First-principles data

tetragonal Ta₉Re₂Ni₂C₇ (I4/mmm) | r2SCAN | volume 12 Å³ per atom
tetragonal CsMg₂F₅ (I4₁md) | r2SCAN | volume 17 Å³ per atom
orthorhombic Ir₄BiAs₃ (Imm2) | r2SCAN | volume 17 Å³ per atom
RuSi4P4 (P1) | r2SCAN | volume 17 Å³ per atom